Within DD-PBE0 on HSE06 geometries, the (Fe_{Ga} + O_{N}) complex in wurtzite gallium(III) nitride (charge 0, spin 2, about Cs symmetry, nucleus: N with 3 Ga at 1.90 to 1.92 Å and 1 Fe at 2.07 Å, 2.07 Å from the atom with the most spin) is found to have a ¹⁴N Fermi contact hyperfine constant of 3.24 MHz, a ¹⁴N anisotropic hyperfine constant b (A∥ = a + 2b) of 0.63 MHz, a ¹⁴N nuclear quadrupole coupling constant of -1.07 MHz and an atomic spin population (Voronoi partitioning) of 0.054 electrons.
Within PBEsol on HSE06 geometries, the (Mg_{B} + H_{i}) complex in c-boron nitride (charge -1, spin 1/2, about C3v symmetry, nucleus: N with 4 B at 1.56 to 1.57 Å, 3.09 Å from the atom with the most spin) (remark: this charge is never the stable one) is found to have a ¹⁴N Fermi contact hyperfine constant of 7.57 MHz, a ¹⁴N anisotropic hyperfine constant b (A∥ = a + 2b) of 0.17 MHz, a ¹⁴N nuclear quadrupole coupling constant of -0.01 MHz and an atomic spin population (Voronoi partitioning) of 0.003 electrons.
The (C_{N} + Li_{Al}) complex in 2H-aluminum nitride (charge -2, spin 1/2, about C3v symmetry, nucleus: N with 3 Al at 1.82 to 1.83 Å and 1 Li at 1.99 Å, 3.33 Å from the atom with the most spin, mean of 3 alike) was studied in DD-PBE0 on HSE06 geometries, where its ¹⁴N Fermi contact hyperfine constant equals 2.98 MHz, its ¹⁴N anisotropic hyperfine constant b (A∥ = a + 2b) equals 0.99 MHz, its ¹⁴N nuclear quadrupole coupling constant equals -0.64 MHz and its atomic spin population (Voronoi partitioning) equals 0.017 electrons.